Calculated properties

According to WC, SiGe5N8 (I-4) (remark: doubtful: it includes the strain energy of another functional's geometry) has an enthalpy of mixing ΔH_mix from the I-43d end members Si3N4 and Ge3N4 of 3.453 meV per atom.